{"formula": "α-cristobalite SiO2(101) with 4.9 Si-CH3 per nm²", "case": "band of the Si-C stretch of CH3 bonded to Si (mixed with the motion of the slab's own bonds; 8 modes per cell), cell covering 1.6 square nanometres", "xc": "r2SCAN+rVV10", "remark": "less sure, as it couples to atoms that were held", "share of the assigned vibration in the band [%]": 74}